DFT results

An O atom (neighbours Zn at 1.91 Å (which has 4 O), Ga at 1.92 Å (4 O), In at 2.11 Å (3 O); 2.08 Å from the defect) at an O vacancy with one H 4.1 Å away (charge 0; as H on metal; the missing O was bonded to 1 In and 2 Ga; the metals nearest to the vacant site are In at 1.7 Å, Ga at 2.3 Å, Zn at 2.3 Å, Zn at 3.8 Å and Ga at 3.8 Å) in a-InGaZnO4 (low density, 4.75 g/cc) was studied in HSE06 on r2SCAN geometries (remark: not checked against measurements; a learned potential made the glass; this form is never the stable one in HSE06), where its ¹⁷O a_iso equals -81.0 MHz, its principal ¹⁷O hyperfine coupling constant of smallest magnitude equals -67.0 MHz, its ¹⁷O hyperfine principal value (intermediate in magnitude) equals -67.0 MHz and its largest-magnitude principal component of the oxygen-17 hyperfine interaction equals -110 MHz.